Within N12, the (10-10) surface of Ni2CuIn2 in P-3m1 (14.3 Å film) (remark: doubtful: it includes the strain energy of another functional's geometry) is found to have a surface energy of 1.51 J/m2. Within LDA, the (100) Mg2LaPt2 surface in I4/mmm (4.1-Å-thick slab) (remark: doubtful: it includes the strain energy of another functional's geometry) is found to have a surface energy of 1.19 J/m2. Within HSE06, the (110) CoCu3Al surface in I4mm (3.8-Å-thick slab) (remark: doubtful: it includes the strain energy of another functional's geometry) is found to have a surface energy of 1.37 J/m2. The (100) surface of MoNi5 in Cmmm (3.6 Å film) was studied in SCAN+rVV10 (remark: doubtful: it includes the strain energy of another functional's geometry), where its surface energy equals 2.88 J/m2. Within rev-vdW-DF2, the (001) surface of TaPt in Pmma (5.0 Å film) (remark: doubtful: it includes the strain energy of another functional's geometry) is found to have a surface energy of 2.67 J/m2. The (010) surface of Pb5CdS6 in C2/m (18.5 Å film) was studied in r2SCAN, where its surface energy equals 0.43 J/m2. Within HSE06, the (101) anti-rutile dititanium nitride surface (10.2-Å-thick slab) (remark: doubtful: it includes the strain energy of another functional's geometry) is found to have a surface energy of 2.81 J/m2. Within SevenNet-0 (machine-learned potential), the (11-20) Sc3HfPd4 surface in R-3m (9.3-Å-thick slab) is found to have a surface energy of 0.99 J/m2.